Formula & Space group & Functional & Result \\
\hline
Fe2Rh5Cu & I4/mmm & PBEsol & mean atomic volume 13 Å^3/atom \\
Co2WAl3 & P-4m2 & LDA & theoretical E_gap 0.0 eV \\